First-principles data

HSE06 run on BiSr2Br in R-3m, No. 166 finished: calculated band gap = 1.14 eV
r²SCAN run on (0001) Zr3Sc4Ge2N10 surface in P-3m1, No. 164 finished: WF = 5.00 eV